When a vanadium atom occupying an In lattice site in Bi₃InMo₂O₁₂ (space group C2/c) is calculated with r2SCAN with HSE06 band edges, the ZPL position for hole capture by a center of charge +1 is 2.09 eV, the reorganization energy for hole capture by the q = +1 defect is 1.06 eV, the average phonon energy ⟨ħω⟩ for hole trapping at a defect of charge +1 is 53 meV, the crossing-point barrier for nonradiative multiphonon hole capture by the center in charge state +1 is 0.25 eV, the PL peak position for radiative hole capture by the +1 charge state is 1.03 eV and the free-to-bound emission linewidth at 300 K (hole capture in charge state +1) is 0.63 eV.

When Hf on Ga's site next to N on O's site in beta-Ga2O3 (space group C2/m) is calculated with HSE06, the binding energy E_b for Fermi level at the host's own trapped hole's level (isolated defects minus complex) is -2.39 eV, the binding energy E_b for E_F at midgap (isolated defects minus complex) is 0.04 eV, the binding energy E_b for E_F at the CBM (isolated defects minus complex) is 0.42 eV and the binding energy E_b for neutral pair from neutral constituents (isolated defects minus complex) is 2.13 eV.

When GeF4 (space group I4/mmm) is calculated with r2SCAN+rVV10, the ΔH_f is -2.56 eV atom⁻¹.

When a (311)-oriented surface of half-Heusler TaCoSn (outermost layer half a plane of Sn, subsurface Co, from the bulk band edges) is calculated with HSE06, the conduction band minimum below the vacuum level is 3.85 eV.